Computed values

Q: What does hybrid DFT (HSE06) give for Ti4AuAg (P4/mmm)?
A: The calculated band gap is 0.0 eV.